First-principles data

Crystal & Symmetry & System & Functional & Result & measured \\
\hline
YNi2Cu3 & Imm2, #44 & - & DFT-PBEsol & density 8.22 g/cm³; energy above competing phases 21 meV/atom; states at Fermi level 0.33 per eV per atom & - \\
Li8Ba3Ca3Si4N12 & C2/m, #12 & - & r²SCAN+rVV10 & density 3.87 g/cm³; energy above competing phases 91 meV/atom; cohesive energy 4.47 eV/atom & - \\
Mn5NiPd20I2 & P4mm, #99 & - & DFT (r2SCAN) & density 9.81 g/cm³; energy above competing phases 43 meV/atom; cohesive energy 4.03 eV/atom; states at Fermi level 0.84 per eV per atom & - \\
SrRuO3 & C2221 & - & DFT (r2SCAN) & density 6.21 g/cm³; energy above competing phases 27 meV/atom; cohesive energy 5.35 eV/atom; states at Fermi level 0.32 per eV per atom & SrRuO3 (orthorhombic, Pnma): density 6.484 g/cm³ \\
Na4Sb2O5 & P-1, #2 & - & DFT (r2SCAN) & density 4.13 g/cm³; energy above competing phases 22 meV/atom; cohesive energy 3.81 eV/atom & - \\
rock salt GaN & - & - & DFT (r2SCAN) & density 7.42 g/cm³; energy above competing phases 475 meV/atom; cohesive energy 3.99 eV/atom & GaN (P63mc): density 6.15 g/cm³ (298 K), cohesive energy 4.48 eV per atom (printed per chemical bond, four bonds per atom pair) \\
NiBe & Pm-3m, #221 & - & DFT (r2SCAN) & density 6.48 g/cm³; cohesive energy 4.69 eV/atom; states at Fermi level 0.535 per eV per atom & density 6.252 g/cm³ (X-ray density) \\
RaBa(O2)2 & P4/nmm & - & r²SCAN+rVV10 & density 6.90 g/cm³; energy above competing phases 7 meV/atom; cohesive energy 4.62 eV/atom & - \\
SnI2 & P-3m1, #164 & - & r²SCAN+rVV10 & density 5.07 g/cm³; energy above competing phases -187 meV/atom; cohesive energy 2.65 eV/atom & SnI2 (C2/m): cohesive energy 2.27 eV per atom (heats of formation); SnI2 (monoclinic, C2/m): density 5.28 g/cm³ \\
Rh3Bi2 & C2/m, #12 & no spin & r²SCAN+rVV10 & density 11.96 g/cm³; cohesive energy 4.16 eV/atom; states at Fermi level 1.182 per eV per atom & - \\
ScZrW3C5 & Pmn21 & - & DFT (r2SCAN) & density 11.24 g/cm³; energy above competing phases 22 meV/atom; cohesive energy 7.61 eV/atom; states at Fermi level 0.34 per eV per atom & - \\
CaLaCoNiAl4 & P21/m, #11 & - & DFT-PBEsol & density 4.62 g/cm³; energy above competing phases 28 meV/atom; states at Fermi level 0.47 per eV per atom & - \\
Pd8Zn3Al4Ge & Pm-3m & - & DFT (r2SCAN) & density 8.99 g/cm³; energy above competing phases 53 meV/atom; cohesive energy 4.15 eV/atom; states at Fermi level 0.31 per eV per atom & - \\
Y6Pt7Zn & R-3 & - & DFT (r2SCAN) & density 11.35 g/cm³; energy above competing phases 82 meV/atom; cohesive energy 5.89 eV/atom; states at Fermi level 0.57 per eV per atom & - \\
Tl3Zr6N4 & Cmcm, #63 & no spin & DFT (r2SCAN) & density 9.40 g/cm³; cohesive energy 5.79 eV/atom; states at Fermi level 0.582 per eV per atom & - \\
V2MnSi6 & C222, #21 & - & DFT (r2SCAN) & density 4.96 g/cm³; energy above competing phases 22 meV/atom; cohesive energy 4.88 eV/atom; states at Fermi level 0.24 per eV per atom & - \\
Sr10Ni5O19 & C2/m, #12 & - & DFT (r2SCAN) & density 5.51 g/cm³; energy above competing phases 32 meV/atom; cohesive energy 5.05 eV/atom & - \\
Mg11Zn4VSe16 & I4/mmm & - & DFT (r2SCAN) & density 4.79 g/cm³; energy above competing phases 100 meV/atom; cohesive energy 3.37 eV/atom; states at Fermi level 0.11 per eV per atom & - \\
Ac2Th2O7 & Fd-3m, #227 & no spin & DFT (r2SCAN) & density 8.78 g/cm³; cohesive energy 7.39 eV/atom & - \\
TaV4C5 & I4/m, #87 & - & DFT (r2SCAN) & density 7.83 g/cm³; energy above competing phases 88 meV/atom; cohesive energy 7.01 eV/atom; states at Fermi level 0.54 per eV per atom & - \\
ScRu4Ge2 & P42/mnm, #136 & - & DFT-PBEsol & density 9.23 g/cm³; energy above competing phases 98 meV/atom; states at Fermi level 0.78 per eV per atom & - \\
KSr7Cu4(AsO4)7(SO4) & Pm & - & r²SCAN+U & density 4.10 g/cm³; energy above competing phases 18 meV/atom & - \\
Pa3Si & P63/mmc, #194 & - & DFT (r2SCAN) & density 13.74 g/cm³; energy above competing phases 121 meV/atom; cohesive energy 6.15 eV/atom; states at Fermi level 1.94 per eV per atom & - \\
PbThI6 & P-31c, #163 & - & DFT (r2SCAN) & density 5.05 g/cm³; energy above competing phases -16 meV/atom; cohesive energy 3.23 eV/atom & - \\
Sc7PbB12Bi & P3m1, #156 & - & r²SCAN+rVV10 & density 5.56 g/cm³; energy above competing phases 203 meV/atom; cohesive energy 5.94 eV/atom; states at Fermi level 0.33 per eV per atom & - \\
OsSi2P4 & P1 & - & DFT (r2SCAN) & density 5.42 g/cm³; energy above competing phases 101 meV/atom; cohesive energy 4.74 eV/atom & - \\
CoNi3Pd2 & C2/m, #12 & - & DFT (r2SCAN) & density 10.10 g/cm³; energy above competing phases 81 meV/atom; cohesive energy 4.42 eV/atom; states at Fermi level 0.84 per eV per atom & - \\
LuAsO3 & Pnma, #62 & - & DFT (r2SCAN) & density 7.46 g/cm³; energy above competing phases 69 meV/atom; cohesive energy 5.66 eV/atom & - \\
Ca2HgO2(O2) & C2/m, #12 & - & DFT (r2SCAN) & density 5.29 g/cm³; cohesive energy 4.29 eV/atom & - \\
TaFeAl & Cmcm, #63 & - & DFT (r2SCAN) & density 10.18 g/cm³; energy above competing phases 7 meV/atom; cohesive energy 5.71 eV/atom; states at Fermi level 0.59 per eV per atom & - \\
W7O16 & Imm2, #44 & - & r²SCAN+U & density 9.25 g/cm³; energy above competing phases 59 meV/atom; states at Fermi level 0.03 per eV per atom & - \\
GaAl3As4 & P-43m, #215 & - & r²SCAN+rVV10 & density 4.12 g/cm³; energy above competing phases 3 meV/atom; cohesive energy 3.88 eV/atom & - \\